We ran DFT-r2SCAN on the (010) surface of SrCa2In2Ge [Cmcm] (5.8 Å film) and found that its density of states within about 0.2 eV of the Fermi level is 0.472 states/eV per atom. We ran DFT (LDA) on a (010)-oriented slab of Al4IrRh (roughly 7 angstroms thick, using the ordered phase's crystallographic axes, outermost aluminum atoms replaced by platinum) and found that its density of states within about 0.2 eV of the Fermi level is 0.871 states/eV per atom.